crystal & case & method & remark & energy relative to the wurtzite phase [meV per formula unit] \\
\hline
B3-type GaN with In at 33.3% cation-site occupancy & zero pressure, one Ga₃₂In₁₆N₄₈ SQS & DFT (PBEsol) & not checked against measurements & 9.1 \\
layered hexagonal (held flat) AlN with Sc on 41.7% of the cation sites & stress-free, one quasi-random Al28Sc20N48 cell & r2SCAN meta-GGA & not checked against measurements & 47.7 \\
B3-type Al₀.₇₅Sc₀.₂₅N with In at 16.7% cation-site occupancy & zero pressure, one Al₂₈Sc₁₂In₈N₄₈ SQS & DFT-LDA & not checked against measurements & 74.5 \\
Sc-doped rocksalt GaN with 25% of the cation sites substituted & zero pressure, one Ga₃₆Sc₁₂N₄₈ SQS & DFT (PBEsol) & the same calculation in r2SCAN+rVV10 missed its lab check & 446.8 \\
zinc blende AlN with Ca on 18.8% of the cation sites and compensating vacancies on 6.25% of the N sites & stress-free, one quasi-random Al39Ca9N45 cell & r2SCAN meta-GGA & not checked against measurements & 146.1 \\
GaN with dual cation substitution by Mg (16.7%) and Si (16.7%) in the layered-hexagonal (h-BN-type) phase, layers held planar & zero pressure, one Ga₃₂Mg₈Si₈N₄₈ SQS & HSE06 on r2SCAN+rVV10 geometries & not checked against measurements & 428.6 \\
Dy-doped layered hexagonal AlN (16.7% of cation sites, layers held flat) & zero pressure, one Al₄₀Dy₈N₄₈ SQS & DFT-LDA & not checked against measurements & 204.6 \\
In-doped rocksalt Ga₀.₇₅Sc₀.₂₅N with 4.17% of the cation sites substituted & zero pressure, one Ga₃₄Sc₁₂In₂N₄₈ SQS & DFT-LDA & the same calculation in r2SCAN+rVV10 missed its lab check & 440.9 \\
rock salt-type GaN:Mg,Si (12.5% Mg, 12.5% Si, relative to all cations) & zero pressure, one Ga₃₆Mg₆Si₆N₄₈ SQS & DFT (PBEsol) & the same calculation in r2SCAN+rVV10 missed its lab check & 664.2 \\
AlN in the zinc blende structure with zinc occupying 8.33% of the cation sites and oxygen 8.33% of the anion sites & zero pressure, one Al₄₄Zn₄N₄₄O₄ SQS & r2SCAN meta-GGA & not checked against measurements & 36.4 \\
sphalerite-structure GaN:(Ca,Si) with 8.33 at.% Ca and 8.33 at.% Si relative to all cations & zero pressure, one Ga₄₀Ca₄Si₄N₄₈ SQS & DFT (PBEsol) & not checked against measurements & -5.2 \\
rock salt Al0.75Sc0.25N with Ga on 16.7% of the cation sites & stress-free, one quasi-random Al28Sc12Ga8N48 cell & HSE06 on r2SCAN+rVV10 geometries & the same calculation in r2SCAN+rVV10 missed its lab check & 256.3 \\
sphalerite-structure GaN:(Ca,Si) with 12.5 at.% Ca and 12.5 at.% Si relative to all cations & zero pressure, one Ga₃₆Ca₆Si₆N₄₈ SQS & HSE06 on r2SCAN+rVV10 geometries & not checked against measurements & -0.2 \\
B-doped layered hexagonal GaN (12.5% of cation sites, layers held flat) & zero pressure, one Ga₄₂B₆N₄₈ SQS & r2SCAN+rVV10 & not checked against measurements & 414.0 \\
zinc blende ZnO with Cd on 8.33% of the cation sites & stress-free, one quasi-random Zn44Cd4O48 cell & DFT (PBEsol) & not checked against measurements & 14.0 \\
Sc-doped rocksalt AlN with 50% of the cation sites substituted & zero pressure, one Al₂₄Sc₂₄N₄₈ SQS & HSE06 on r2SCAN+rVV10 geometries & the same calculation in r2SCAN+rVV10 missed its lab check & 26.3 \\
B3-type AlN with Sc at 41.7% cation-site occupancy & zero pressure, one Al₂₈Sc₂₀N₄₈ SQS & HSE06 on r2SCAN+rVV10 geometries & not checked against measurements & 46.5 \\
Al₀.₇₅Sc₀.₂₅N in the zinc blende structure with beryllium occupying 4.17% of the cation sites and oxygen 4.17% of the anion sites & zero pressure, one Al₃₄Sc₁₂Be₂N₄₆O₂ SQS & r2SCAN meta-GGA & not checked against measurements & 100.5 \\
GaN with dual cation substitution by Ca (4.17%) and Si (4.17%) in the layered-hexagonal (h-BN-type) phase, layers held planar & zero pressure, one Ga₄₄Ca₂Si₂N₄₈ SQS & HSE06 on r2SCAN+rVV10 geometries & not checked against measurements & 474.8 \\
B3-type Al₀.₈₃Sc₀.₁₇N with Gd at 4.17% cation-site occupancy & zero pressure, one Al₃₈Sc₈Gd₂N₄₈ SQS & r2SCAN+rVV10 & not checked against measurements & 81.3 \\
rock salt-type GaN:Zn,Hf (4.17% Zn, 4.17% Hf, relative to all cations) & zero pressure, one Ga₄₄Zn₂Hf₂N₄₈ SQS & DFT (PBEsol) & the same calculation in r2SCAN+rVV10 missed its lab check & 767.7 \\
AlN with dual cation substitution by Zn (6.25%) and W (2.08%) in the layered-hexagonal (h-BN-type) phase, layers held planar & zero pressure, one Al₄₄Zn₃WN₄₈ SQS & r2SCAN meta-GGA & not checked against measurements & 215.4 \\
layered hexagonal (held flat) GaN with Si on 18.8% of the cation sites and compensating vacancies on 6.25% of the cation sites & stress-free, one quasi-random Ga36Si9N48 cell & DFT-LDA & not checked against measurements & 410.4 \\
Y-doped layered hexagonal Al₀.₇₅Sc₀.₂₅N (8.33% of cation sites, layers held flat) & zero pressure, one Al₃₂Sc₁₂Y₄N₄₈ SQS & HSE06 on r2SCAN+rVV10 geometries & not checked against measurements & 119.4 \\
rock salt-type GaN:Mg,Si (4.17% Mg, 4.17% Si, relative to all cations) & zero pressure, one Ga₄₄Mg₂Si₂N₄₈ SQS & r2SCAN+rVV10 & this method missed its lab check & 842.1 \\
B3-type GaN with Gd at 50% cation-site occupancy & zero pressure, one Ga₂₄Gd₂₄N₄₈ SQS & HSE06 on r2SCAN+rVV10 geometries & not checked against measurements & 131.1 \\
sphalerite-structure AlN:(Zn,Si) with 12.5 at.% Zn and 12.5 at.% Si relative to all cations & zero pressure, one Al₃₆Zn₆Si₆N₄₈ SQS & r2SCAN meta-GGA & not checked against measurements & -12.1 \\
rock salt AlN with Ca on 4.17% of the cation sites and Si on 4.17% of the cation sites & stress-free, one quasi-random Al44Ca2Si2N48 cell & HSE06 on r2SCAN+rVV10 geometries & the same calculation in r2SCAN+rVV10 missed its lab check & 342.3 \\
layered hexagonal polymorph of Al₀.₆₇Sc₀.₃₃N (kept unbuckled) with calcium on 6.25% of the metal sites and 2.08% of the nitrogen sites vacant for charge balance & zero pressure, one Al₂₉Sc₁₆Ca₃N₄₇ SQS & DFT (PBEsol) & not checked against measurements & 34.1 \\
B3-type Al₀.₆₇Sc₀.₃₃N with Y at 8.33% cation-site occupancy & zero pressure, one Al₂₈Sc₁₆Y₄N₄₈ SQS & HSE06 on r2SCAN+rVV10 geometries & not checked against measurements & 135.7 \\
zincblende Al₀.₆₇Sc₀.₃₃N with 6.25% Ti and 2.08% charge-compensating vacancies on the cation sublattice & zero pressure, one Al₂₈Sc₁₆Ti₃N₄₈ SQS & HSE06 on r2SCAN+rVV10 geometries & not checked against measurements & 125.8 \\
GaN with dual cation substitution by Zn (4.17%) and Zr (4.17%) in the layered-hexagonal (h-BN-type) phase, layers held planar & zero pressure, one Ga₄₄Zn₂Zr₂N₄₈ SQS & r2SCAN meta-GGA & not checked against measurements & 432.9 \\